Simulation summary

## polar orthorhombic (Pca21) Hf0.5Zr0.5O2 with Y on 6.25% of the cation sites and Ta on 6.25% of the cation sites, stress-free, one quasi-random Hf14Zr14Y2Ta2O64 cell, lowest unconstrained path found for polarization reversal in 32 formula units
r2SCAN+rVV10 results
volume per cation site (at the transition state): 33.75 Å³
calculated band gap (at the transition state): 4.37 eV

## wurtzite Al0.67Sc0.33N doped with 16.7% La on the cation sites, (0001) film at -1% biaxial strain, one quasi-random Al24Sc16La8N48 cell, uniform polarization reversal through the layered hexagonal structure
r2SCAN+rVV10 results
volume per cation site (at the transition state): 24.37 Å³
c/a ratio (at the transition state): 1.454
calculated band gap (at the transition state): 1.70 eV

## Y-doped polar orthorhombic (Pca2_1) HfO2 with Y on 6.25% of cation sites, compensating vacancies on 1.56% and uncompensated vacancies on 1.56% of the O sites, stress-free, one quasi-random Hf30Y2O62 cell
r2SCAN+rVV10 results
volume per cation site: 33.38 Å³
mean polar displacement of the anions from their fluorite sites: 0.276 Å

## oxygen-deficient ferroelectric o-phase ZrO2 (Pca2_1), uncompensated, O-site vacancy fraction 3.12%, stress-free, Zr32O62 cell, uniform polarization reversal through the tetragonal structure
r2SCAN+rVV10 results
volume per cation site (at the transition state): 33.89 Å³
calculated band gap (at the transition state): 1.33 eV

## non-polar orthorhombic (Pbcn) HfO2 with Y on 6.25% of the cation sites, compensating vacancies on 1.56% of the O sites and uncompensated vacancies on 3.12% of the O sites, stress-free, one quasi-random Hf30Y2O61 cell
r2SCAN+rVV10 results
remark: an electronic state is unsure
volume per cation site: 36.34 Å³

## polar Pca2₁ phase of HfO2 with 6.25 cat.% Ca and compensating vacancies on 3.12% of O sites, stress-free, one quasi-random Hf30Ca2O62 cell, lowest unconstrained path found for polarization reversal in 32 formula units
r2SCAN+rVV10 results
volume per cation site (at the transition state): 33.14 Å³
calculated band gap (at the transition state): 4.06 eV

## Al-doped antipolar orthorhombic Pbca HfO2 with 6.25% Al on the cation sites and 1.56% charge-compensating O vacancies on the O sites, clamped to the polar phase's (111) plane at -3% biaxial strain, in its own lowest orientation, one quasi-random Hf30Al2O63 cell
r2SCAN+rVV10 results
volume per cation site: 31.41 Å³
mean in-plane stress (positive if tensile): -13.0 GPa

## polar orthorhombic (Pca21) Hf0.5Zr0.5O2 with Si on 6.25% of the cation sites and uncompensated vacancies on 3.12% of the O sites, stress-free, one quasi-random Hf15Zr15Si2O62 cell, uniform polarization reversal through the tetragonal structure
r2SCAN+rVV10 results
remark: the polar phase is strongly distorted
volume per cation site (at the transition state): 33.45 Å³
calculated band gap (at the transition state): 1.38 eV